{"compound": "Y3Ga5S12", "space_group": "Ia-3d", "method": "r2SCAN meta-GGA", "volume per atom [Å^3/atom]": 21.0}